First-principles data

r2SCAN+U predicts that monoclinic Li₃NiCoMnO₆ [C2] has a volume of 8.4 A^3/atom. r²SCAN gives monoclinic NaLaSiS₄ [P2₁] a volume of 24.2 A^3/atom.